Computed values

We ran r2SCAN+rVV10 with HSE06 band edges on v<sub>Se</sub> in germanium diselenide (Fdd2, No. 43) (Wyckoff site 16b, x = 0.05, y = 0.07, z = 0.21, growth conditions minimizing the defect formation energy) (remark: further charges may be stable; From another starting structure this defect rearranged the whole cell, so a lower form exists, its energies are upper limits, and its levels may be wrong) and found that its formation energy with the Fermi level at midgap is 1.15 eV. We ran r2SCAN with HSE06 band edges on H<sub>i</sub> in 4H-aluminum nitride (P6<sub>3</sub>mc, No. 186) (at the chemical potential limit most favorable to the defect) and found that its formation energy with the Fermi level at midgap is 2.29 eV. We ran r2SCAN with HSE06 band edges on O<sub>i</sub> in AgAlGe<sub>2</sub>O<sub>6</sub> (C2/c, No. 15) (in equilibrium with the host's decomposition products) (remark: further charges may be stable) and found that its formation energy at the VBM for charge state 0 is 2.60 eV, its formation energy at the VBM for charge state -1 is 3.10 eV and its formation energy at the VBM for charge state -2 is 5.22 eV. We ran DFT (r2SCAN) on the (001) surface of LaAuZn<sub>3</sub> (Cmcm, No. 63) (LaAuZn termination above 2 Zn) and found that its electron work function is 3.10 eV. We ran RPA+ on HSE06's orbitals on v<sub>Hf</sub>-mediated W<sub>Hf</sub> diffusion in monoclinic hafnia (charge state -2) (remark: The r2SCAN search in the smaller supercell gave a path whose top lies 0.2 eV above this path's highest saddle in that same cell; this method missed its lab check) and found that its migration barrier along [0 0 1] is 3.50 eV. We ran r2SCAN+rVV10 with HSE06 band edges on Te on Sb's site in ScSbTe3 (Pnma) (in the growth that favours it most) and found that its formation energy at the VBM for charge state +1 is 0.31 eV, its formation energy at the VBM for charge state 0 is 0.85 eV and its formation energy at the VBM for charge state -1 is 1.47 eV. We ran r2SCAN with HSE06 band edges on interstitial Ge in Mg2GeO4 (Fd-3m) (remark: further charges may be stable) and found that its unpaired-electron count n<sub>unp</sub> at a net charge of +4 is 0.00, its unpaired-electron count n<sub>unp</sub> at a net charge of +2 is 0.00, its unpaired-electron count n<sub>unp</sub> at a net charge of +1 is 1 and its unpaired-electron count n<sub>unp</sub> at a net charge of 0 is 0.00. We ran DFT (r2SCAN) on the (100) surface of ScTi<sub>5</sub>N<sub>4</sub> (C2/m, No. 12) (Ti termination above TiN) and found that its electron work function is 3.39 eV. When the (110) surface of Zr<sub>2</sub>Cu (I4/mmm, No. 139) (Zr<sub>2</sub>Cu termination above Zr<sub>2</sub>Cu) is calculated with DFT (r2SCAN), the specific surface energy is 1.86 J/m2. We ran r2SCAN+rVV10 on HgP<sub>2</sub> (C2/m, No. 12) and found that its area-normalized exfoliation energy is 39.5 meV Å⁻², its energy per atom required to isolate a layer from the bulk is 239 meV per atom and its monolayer IP is 4.89 eV. When a disordered solid solution of SnSeTe (Te fraction 0.625) (Pnma, No. 62) is calculated with hybrid DFT (HSE06), the conduction band edge near k = (0, 0.32, 0) relative to the VBM is 1.00 eV, the conduction band edge near k = (0, 0.3, 0.24) relative to the VBM is 1.04 eV, the conduction band edge near k = (0, 0.22, 0) relative to the VBM is 1.15 eV and the conduction band edge near k = (0, 0.43, 0.1) relative to the VBM is 1.23 eV. When F<sub>O</sub> in monoclinic lanthanum tantalate (on the 4e position, fractional coordinates 0.16, -0.01, 0.14) is calculated with r2SCAN with HSE06 band edges (remark: further charges may be stable), the unpaired-electron count n<sub>unp</sub> at a net charge of +1 is 0.00 and the unpaired-electron count n<sub>unp</sub> at a net charge of 0 is 1. When a Mn dopant on an Y site in SrYF5 (C2/c) is calculated with DD-RSH-CAM, the E(0/-) - E<sub>VBM</sub> is 5.57 eV, the E<sub>CBM</sub> - E(0/-) is 7.61 eV, the E(-/2-) - E<sub>VBM</sub> is 12.87 eV and the E<sub>CBM</sub> - E(-/2-) is 0.31 eV. When C vacancy in CsSeCN (Pnma) is calculated with DD-RSH-CAM, the E(-/2-) - E<sub>VBM</sub> is 5.01 eV and the E<sub>CBM</sub> - E(-/2-) is 1.57 eV. When N on O's site in AgSO3F (P21) (site 2a at 0.06 0.27 0.75, in the growth that favours it most) is calculated with r2SCAN with HSE06 band edges (remark: further charges may be stable), the formation energy with the Fermi level at midgap is 2.91 eV. We ran DFT (r2SCAN) on the (100) surface of beta1-Cu3Al (Fm-3m) (ending in half a plane of Cu over CuAl) and found that its tensile surface stress τ averaged over in-plane directions is 0.7 N/m. When Nd on the Cu site in Cu2 Mg1 Sn1 Te4 (I-4) (Wyck. 2c, x/a = 0, y/b = 0.5, z/c = 0.25) is calculated with r2SCAN+rVV10 with HSE06 band edges (remark: further charges may be stable), the number of unpaired electrons outside 4f shells in charge state +2 is 0.00, the number of unpaired electrons outside 4f shells in charge state +1 is 1 and the number of unpaired electrons outside 4f shells in charge state 0 is 0.00. When the v<sub>B</sub>–Be<sub>B</sub> pair in cubic boron nitride is calculated with hybrid DFT (HSE06) (remark: Be_B–v_B can rearrange into a lower defect), the pairing energy for Be<sub>B</sub>′ + v<sub>B</sub><sup>•</sup> -> (Be<sub>B</sub>-v<sub>B</sub>)<sup>×</sup> (positive means attraction) is 0.64 eV, the pairing energy for Be<sub>B</sub>′ + v<sub>B</sub><sup>×</sup> -> (Be<sub>B</sub>-v<sub>B</sub>)′ (positive means attraction) is -0.09 eV and the pairing energy for Be<sub>B</sub>′ + v<sub>B</sub>′ -> (Be<sub>B</sub>-v<sub>B</sub>)′′ (positive means attraction) is -0.58 eV. We ran r2SCAN with HSE06 band edges on v<sub>Zn</sub> in zinc aluminum selenide (I-4, No. 82) and found that its unpaired-electron count n<sub>unp</sub> at a net charge of -1 is 1 and its unpaired-electron count n<sub>unp</sub> at a net charge of -2 is 0.00. When v<sub>N</sub> in ordered In<sub>0.25</sub>Ga<sub>0.75</sub>N (Cm, No. 8) (2a position with (x, y, z) = (0.43, 0, 0.74)) is calculated with r2SCAN with HSE06 band edges (remark: further charges may be stable), the E(+/0) - E<sub>VBM</sub> is 2.16 eV and the E<sub>CBM</sub> - E(+/0) is 0.02 eV. When the (100) surface of Cd2SnAs4 (Pnma) (ending in As over Cd2SnAs) is calculated with r2SCAN+rVV10, the electron work function is 4.96 eV. We ran RPA+ on HSE06's orbitals on H diffusing interstitially in corundum aluminum oxide (charge state +1) (remark: this method missed its lab check) and found that its E<sub>m</sub> (3D) is 0.90 eV. When Va<sub>O</sub> in pucherite (BVO) (8d site (0.15, 0.31, 0.04)) is calculated with r2SCAN with HSE06 band edges (remark: further charges may be stable), the no-phonon line energy for hole trapping by the defect in charge state +1 is 2.98 eV, the d<sub>FC</sub> (hole capture, initial charge state +1) is 1.06 eV, the avg. phonon energy (h⁺ capture at q = +1) is 67 meV, the lower-bound estimate of the Huang–Rhys parameter S for hole trapping in charge state +1 is 15.7, the classical barrier for nonradiative hole capture in charge state +1 is 0.87 eV and the peak emission energy E<sub>em</sub> for hole capture at charge +1 (if radiative) is 1.92 eV. When a disordered solid solution of MgSi<sub>0.375</sub>Ge<sub>0.625</sub>P<sub>2</sub> (I-42d, No. 122) is calculated with hybrid DFT (HSE06), the conduction band edge near k = (0.1, 0, 1) relative to the VBM is 2.27 eV. When the (10-10) surface of Ni<sub>6</sub>ZnAl<sub>8</sub> (R-3, No. 148) (Ni<sub>6</sub>ZnAl<sub>8</sub> termination above Ni<sub>6</sub>ZnAl<sub>8</sub>) is calculated with DFT (r2SCAN), the tensile surface stress τ averaged over in-plane directions is 1.5 N/m. When PdSnSe<sub>4</sub> (P2/m, No. 10) is calculated with r2SCAN+rVV10, the area-normalized exfoliation energy is 22.3 meV Å⁻², the energy per atom required to isolate a layer from the bulk is 92 meV per atom and the exfoliation energy relative to a lower-energy bulk stacking is 23.5 meV Å⁻². When a dilute Zr solute in CaAuIn2 (Cmcm) is calculated with DFT (r2SCAN) (remark: it replaces Ca; with a chemical potential of -1.62 eV for the replaced atom), the ΔH<sub>sol</sub> (elemental solute reference) is -0.04 eV. We ran r2SCAN+U on the (011) surface of MnSO4 (Cmcm) (ending in 2 O over 2 O and S) and found that its energy of filled surface states above the top of the valence band is 0.38 eV, its offset of the empty surface band minimum below the bulk CBM is 0.44 eV and its tensile surface stress τ averaged over in-plane directions is 0.9 N/m. When the v<sub>Sb</sub>–Si<sub>Sb</sub> pair in zinc-blende gallium antimonide (F-43m, No. 216) is calculated with DFT (r2SCAN) (remark: Si_Sb–v_Sb can rearrange into a lower defect; v_Sb can rearrange into a lower defect), the pairing energy for Si<sub>Sb</sub>′ + v<sub>Sb</sub><sup>•</sup> -> (Si<sub>Sb</sub>-v<sub>Sb</sub>)<sup>×</sup> (positive means attraction) is 0.31 eV. When P<sub>Si</sub> in BaGeSi<sub>3</sub>O<sub>9</sub> (P-6c2, No. 188) is calculated with r2SCAN with HSE06 band edges, the unpaired-electron count n<sub>unp</sub> at a net charge of +1 is 0.00, the unpaired-electron count n<sub>unp</sub> at a net charge of 0 is 1 and the unpaired-electron count n<sub>unp</sub> at a net charge of -1 is 0.00. When Ba<sub>4</sub>PdPt (C2/m, No. 12) is calculated with r2SCAN+rVV10, the cell volume per atom is 44.9 Å^3/atom. When v<sub>Mg</sub> in Ba<sub>2</sub>MgBi<sub>2</sub> (Cmc2<sub>1</sub>, No. 36) (at the chemical potential limit most favorable to the defect) is calculated with r2SCAN+rVV10 with HSE06 band edges (remark: further charges may be stable), the formation energy with the Fermi level at midgap is 1.06 eV.